Computed values

DFT (PBEsol) run on single ruthenium adatom on rhodium (111) subjected to 3% in-plane biaxial compression finished: adatom–Rh bond length (shortest) at the lowest-barrier diffusion transition state = 2.35 Å, perpendicular height at the transition state for the most favourable hop, referenced to the clean surface's highest atom = 1.90 Å, Bader charge at the transition state of the lowest-barrier hop = 0.21 e, unsigned Hirshfeld spin moment of the adatom in the transition state for the easiest hop = 1.80 μ_B